Calculated properties

- Ti2N (space group P4_2/mnm), Ru in solid solution, element-rich limits at μ_i = μ_i(pure element) or where a vacancy formation energy reaches zero, other compounds neglected: RPBE on r2SCAN geometries (remark: the same calculation in r2SCAN missed its lab check) equilibrium E_a for Ti-vacancy-assisted diffusion from the ground-state site, Ti-rich 5.62 eV, equilibrium activation energy Q for diffusion via Ti vacancies in the N-rich limit, measured from its lowest-energy site 3.85 eV
- MoO2(CH3)F(a) → MoO2F(a) + CH3(a) on the molybdenum (110) surface: RPBE//rev-vdW-DF2 (remark: this method puts whole depositions too far uphill) Δ_rE for separately adsorbed species -0.61 eV
- non-polar Pbcn phase of Hf0.5Zr0.5O2, ε_xx = ε_yy = -2% referred to the polar phase's (001) plane, this phase's own lowest-energy orientation, one SQS realization, Hf16Zr16O64: DFT (r2SCAN) (remark: not checked against measurements) minimum pseudocubic lattice parameter 4.950 Å, b_pc (a_pc ≤ b_pc ≤ c_pc) 5.161 Å, maximum pseudocubic lattice parameter 5.753 Å
- gas-phase ligand exchange Ru(C2H5)Cp(CO)2 + SiH3N(CH3)2 → Ru(N(CH3)2)Cp(CO)2 + SiH3CH2CH3: ωB97M-V//ωB97X-D3(BJ) (remark: not checked against measurements) molar reaction enthalpy Δ_rH at T = 298 K 71.1 kJ mol⁻¹, reaction Gibbs free energy (T = 100 °C, p = 1 bar) 74.7 kJ mol⁻¹, reaction Gibbs free energy (T = 200 °C, p = 1 bar) 75.6 kJ mol⁻¹, reaction Gibbs free energy (T = 300 °C, p = 1 bar) 76.5 kJ mol⁻¹, reaction Gibbs free energy (T = 400 °C, p = 1 bar) 77.3 kJ mol⁻¹
- TiC (space group Fm-3m): PBEsol on r2SCAN geometries ΔE_f (against diamond) -0.93 eV/atom
- amorphous mixed oxide of indium, gallium and zinc in the atomic proportions 5:1:3, O atom (bonded to 1 In, 1 Ga and 2 Zn; 2.86 Å from the defect) at an O vacancy (charge +2; the missing O was bonded to 2 In, 1 Ga and 1 Zn; nearest metals In at 2.3 Å, In at 2.3 Å, Zn at 2.5 Å, Ga at 2.9 Å and In at 3.3 Å): HSE06 on r2SCAN geometries (remark: such values missed their lab check; a learned potential made the glass; the structure isn't a minimum in HSE06; includes a lasting rearrangement of the glass) electric quadrupole coupling constant C_Q of the O-17 nucleus 3.21 MHz
- fluorinated wurtzite ZnO(10-10), with 11.9 F per nm², surface Zn atom (bonded to 3 O and F, and to O of the adsorbate; 2.5 Å below the adsorbate-free surface's top heavy atom) beside reacted HCOOH (split into CHO2 (on Zn) and H (on O)), surface concentration Γ = 0.75 nm⁻²: PBEsol ΔSCF on r2SCAN+rVV10 geometries (remark: its lab check passed, but had no case like this; the surface is metastable, as it has a lower form; its calibration, in a metal, may not carry over; other products may be lower) E_B(Zn 2p3/2) (adsorbate-free surface E_vac = 0, calibrated to one experimental line) 1028.12 eV
- bilayer of WSSe (Se-W-S from the bottom) on MoSSe (Se-Mo-S from the bottom) in AbA AcA stacking, stacking notation starts at the bottom, capitals mark anions, common in-plane lattice imposed on the layers: optB86b-vdW (remark: not checked against measurements; sensitive to the choice of valence shells) total energy minus that of the AbA BaB stacking sequence 70.67 meV per unit cell, spacing of the atomic planes bounding the van der Waals gap 3.677 Å
- Ti(NH2)Cl(ads) → Ti(NH)Cl(ads) + H(ads) on TiN(100) with mixed N/Ti termination: RPBE//rev-vdW-DF2 (remark: the barrier may be too low, as DFT didn't follow the whole path) intrinsic activation energy of the surface step, from the adsorbed reactant 0.83 eV
- Sr–W pair (neutral atoms, isolated), energies in the center-of-mass system, collision at zero impact parameter, lowest state found: scalar-relativistic MP2 (remark: not checked against measurements; lacks spin-orbit coupling, which matters here) internuclear separation at closest approach for E = 3 eV 1.957 Å, internuclear separation at closest approach for E = 10 eV 1.690 Å, internuclear separation at closest approach for E = 30 eV 1.456 Å, internuclear separation at closest approach for E = 100 eV 1.180 Å
- low-density non-crystalline InGaZnO4 (mass density 5.53 g/cm³), O atom (bonded to 2 Ga and 2 Zn; to 1 In, 2 Ga and 2 Zn without the defect; 3.87 Å from the defect) at an O vacancy (charge 0; the missing O was bonded to 3 In; nearest metals In at 1.8 Å, In at 2.3 Å, In at 2.3 Å, Ga at 3.6 Å and Zn at 3.6 Å): DFT (r2SCAN) (remark: not checked against measurements; a learned potential made the glass; with the core hole its sign may differ) initial-state O 1s binding energy relative to the average for oxygen in the defect-free film -0.21 eV, ΔE_B(O 1s, initial state) with respect to the same site in the defect-free cell -0.34 eV
- scandium-doped Hf0.5Zr0.5O2 in the polar Pca2_1 phase, Sc on 12.5% of cation sites with compensating V_O on 3.12% of O sites, fully relaxed, single Hf14Zr14Sc4O62 SQS: r2SCAN+rVV10 average QTAIM atomic charge of Sc 2.12 e, average QTAIM atomic charge of Hf 2.73 e, average QTAIM atomic charge of Zr 2.68 e, average QTAIM atomic charge of O -1.36 e
- model 2 of the SiO2/Si3N4 interface, Si atom (bonded to 4 N at 1.62 to 2.03 Å; 0.0 Å from the defect's centre; 6.4 Å into the amorphous Si3N4 from the interface) at a Si dangling bond (backed by three N) (charge +1; 6.4 Å into the amorphous Si3N4 from the interface) in a stack: r2SCAN ΔSCF on HSE06 geometries (remark: atoms' shifts narrowly missed their lab check; one small model of the interface; the frozen core made Si's shifts 12% too large in test molecules) Si 2p core-level shift relative to the same atom in the defect-free structure 1.70 eV
- Mn at the Σ5 (210)[001] symmetric tilt grain boundary in fcc Ir, substituted for Ir, areal solute concentration 3.03 atoms/nm²: PBEsol + Landauer transport (remark: the same calculation in r2SCAN missed its lab check on pure metals' clean boundaries; what a magnetic solute adds depends strongly on the functional; may not be converged) specific resistance for spin-up electrons 1.06 fΩ m², AR_↓ 1.15 fΩ m²
- clean W(110), reaction Ru(tmm)(CO)3 → Ru(tmm)(CO)2* + CO* (Ru(tmm)(CO)3 = tricarbonyl(trimethylenemethane)ruthenium) at a full inhibitor layer of butanal (bound by butanal → C4H7O* + ½ H2; 4.0 per nm²), supercell area of 1.48 nm²: optB88-vdW//r2SCAN+rVV10 (remark: not checked against measurements; the inhibitors move aside, over an unknown barrier) energy of the transition state with respect to the separated reactants 0.93 eV, E_a from the adsorbed state 1.47 eV, change in transition-state energy due to the inhibitor (inhibited − uninhibited, most favorable site on each) 5.48 eV, ΔE_rxn (separated reactants → adsorbed products) -0.10 eV
- pyridine adsorbed on fluorinated rutile TiO2(110), with 5.2 terminal F and 5.2 bridging F per nm², associative (non-dissociative) adsorption at 0.87 nm⁻²: r2SCAN+rVV10 (remark: the surface is metastable, as it has a lower form) Q_Bader(adsorbate), net 0.25 e, adsorption-induced vacuum level shift -1.66 eV
- magnesium-doped ZrO2 in the polar Pca2_1 phase, Mg on 3.12% of cation sites with compensating V_O on 1.56% of O sites, (001) layer under equibiaxial strain of -2%, one Zr31MgO63 special quasi-random cell, domain-wall-free switching with interchange of spacer and polar sublayers: DFT-PBEsol (remark: not checked against measurements) transition-state energy for polarization switching, relative to the initial polar state 45.1 meV per formula unit, energy offset of the reversed-polarization state from the starting state, without dopant migration 25.2 meV per formula unit, spontaneous polarisation along c, taken as half the switched charge 56.1 μC/cm2
- amorphous mixed oxide of indium, gallium and zinc in the atomic proportions 2:1:2, O atom (neighbours Ga at 1.84 Å (which has 4 O), Zn at 2.09 Å (4 O), In at 2.23 Å (6 O), In at 2.30 Å (6 O)), defect-free quenched configuration #4, spectral broadening 1 eV, measured ZnO peak used as the energy calibration standard: r2SCAN with half a core hole (remark: not checked against measurements; a learned potential made the glass) O K-edge σ_abs at peak 1 of 4 1.11 Mb, O K-edge XANES peak height (absolute cross section, 2nd of 4 peaks) 0.93 Mb, O K-edge NEXAFS cross section at the 3rd of 4 maxima 0.76 Mb, O K-edge XAS peak cross-section (peak 4 of 4) 0.53 Mb
- the gas-phase dissociation Mo(C2H4)(CO)2⁻ → Mo(C2H4)(CO)⁻ + CO: ωB97M-V//ωB97X-D3(BJ) (remark: not checked against measurements; a ground state's spin is unsure) fragmentation energy at 0 K 2.20 eV
- Zr5Sb3S (space group P6_3/mcm), r2SCAN-optimized geometry: PBEsol + Boltzmann transport with a constant mean free path (remark: not checked against measurements) transverse Lorentz-force magnetoresistance Δρ/ρ (mean over three axes, B × MFP = 100 T nm) 4.3 %, transverse Lorentz-force magnetoresistance Δρ/ρ (mean over three axes, B × MFP = 1000 T nm) 86 %, orbital Δρ/ρ (B ∥ I, three-axis average, Bℓ = 100 T nm) 2.2 %, orbital Δρ/ρ (B ∥ I, three-axis average, Bℓ = 1000 T nm) 26 %
- c-Si, Au–H complex (Au_Si–H_i), charge -1, spin 1/2, about C1 symmetry, nucleus: Si with 4 Si at 2.36 to 2.37 Å, 5.95 Å from the atom with the most spin: hybrid DFT (HSE06) (remark: the isotropic part lacks core polarization) smallest-magnitude principal value of the ²⁹Si hyperfine tensor -13.0 MHz, ²⁹Si A-tensor principal component of second-largest magnitude -14.4 MHz, ²⁹Si HF tensor principal value A_ii (largest in magnitude) -25.9 MHz
- interstitial O in the subsurface of Si-terminated NiSi2(111), least tightly bound of 3 adsorbed O per cell (5.9 per nm²), incorporated at its most favorable site 2.58 to 5.16 Å into the slab, with the others kept on the surface: BEEF-vdW on rescaled rev-vdW-DF2 geometries (remark: the same calculation in rev-vdW-DF2 missed its lab check on pure metals; the layer reconstructs the surface, and other reconstructions may be lower; reference state: metastable, as a structure with a displaced host atom lies lower) energy relative to adsorbed O 1.78 eV
- Al (space group Fm-3m), sheared along [100] on (001), cell otherwise free to relax: DFT (r2SCAN) minimum acoustic wave modulus ρv_min² (10.5% shear strain) 22.5 GPa, minimum acoustic wave modulus ρv_min² (14% shear strain) 9.1 GPa
- amorphous Si3N4 with surface densities of 4.3 NH2 and 4.3 NH per nm², reaction [C4H10O3Si]H* + MoO2Cl2 → [C4H10O3Si]MoO2Cl* + HCl at a full inhibitor layer of butyltrihydroxysilane (bound by Si(nBu)(OH)3 + NH2* → SiC4H11O3* + NH3; 3.4 per nm²), supercell area of 1.16 nm²: ωB97M-V//r2SCAN+rVV10 (remark: not checked against measurements; its edge-sharing tetrahedra may be unusually reactive; one patch of a glass that a learned potential made; the separated products may be too high; the slab has a lower form) E(separated products) − E(separated reactants) -0.05 eV